YLuNb2O8 in C2 ((1,1) superlattice) was studied in LDA (remark: doubtful: it includes the strain energy of another functional's geometry), where its formation enthalpy equals -3.56 eV per atom. CdTe in P63/mmc was studied in GGA-PBEsol, where its electronic DOS in a window of about ±0.4 eV centered on the Fermi energy equals 0.296 states/eV per atom. Sr4BiSbBr2 in P2_1/m ((2,2) superlattice) was studied in PET-OMat-S (machine-learned potential), where its B_0 equals 21 GPa. Within r²SCAN, a nanosheet of MgSnSi2O6 (bilayer, 0° twist, Sn atop Mg) (remark: doubtful) is found to have an ionization energy of 2.61 eV. Within TM, a nanosheet of CrSCl (bilayer, parallel stacking, Cl over Cl) is found to have a magnetic moment per atom of 1.00 μB per atom. Sr3Ca3Sn2O in P-3m1 ((2,2) superlattice) was studied in MACE-MPA-0 (machine-learned potential), where its elastic stiffness c44 equals 15.49 GPa, its polycrystalline Poisson's ratio ν (Hill average) equals 0.227, its isotropic aggregate V_P equals 3.888 km s⁻¹, its aggregate shear-wave velocity V_S equals 2.309 km s⁻¹ and its Debye temperature (elastic) equals 247.2 K. Within r²SCAN, Hf2CuPd in P2_1/m ((2,2) superlattice) is found to have a calculated energy band gap of 0.00 eV. MgAs2 in I4122 was studied in r²SCAN, where its m_h* (harmonic average over directions) equals 0.325 m_e, its polycrystalline shear modulus in the Voigt-Reuss-Hill approximation equals 20.59 GPa, its Young's modulus E in the Hill approximation equals 53.29 GPa, its elastic stiffness c11 equals 52.66 GPa, its elastic stiffness c12 equals 39.39 GPa and its elastic stiffness c13 equals 29.61 GPa.